## azurite Cu<sub>3</sub>(CO<sub>3</sub>)<sub>2</sub>(OH)<sub>2</sub>
r²SCAN results
shear modulus: 23.7 GPa
Young's modulus: 61.4 GPa
Poisson's ratio ν: 0.30
density: 3.76 g/cm³
bulk modulus −V(∂P/∂V): 43.2 GPa
universal elastic anisotropy index: 1.6
experiment: density 3.77 g/cm³ (azurite, specific gravity)